Computed values

r²SCAN+rVV10 run on Sn(100) on NbC(001) (rock salt structure) finished: ideal work of separation = 1.10 J/m^2, interfacial work of adhesion (bounded above by 2γ of the metal) = 1.10 J/m^2, equilibrium wetting angle θeq = 31.0 degrees, interface distance d_int = 2.66 Å
HSE06 hybrid DFT run on NASICON-type AgHf2(PO4)3 finished: calculated minimum direct band gap = 5.77 eV, bandgap calculated with spin–orbit coupling (SOC) = 5.70 eV